- amorphous InGaZnO4 of low density (4.75 g/cm³), O atom (bonded to 1 In and 2 Ga at 1.81 to 2.39 Å), defect-free, quenched sample 2: LAK on r²SCAN geometries (remark: such values missed their lab check; a learned potential made the glass) ¹⁷O quadrupole coupling constant (C_Q) 5.09 MHz